B-Nb₂O₅ (C2/c, #15) by r2SCAN => 46 component of the elastic stiffness tensor in Voigt notation -10.2 GPa
Ir2Zn2B (P4/mbm) by r2SCAN (remark: metallic, and in good metals electrons carry most of the heat) => Pugh's ratio B/G 2.84, longitudinal sound velocity vL 4.92 km s⁻¹, sound velocity vT (shear mode) 2.41 km s⁻¹, average sound velocity 2.71 km s⁻¹, TD 340 K, minimal lattice thermal conductivity (k_min) 0.97 W m⁻¹ K⁻¹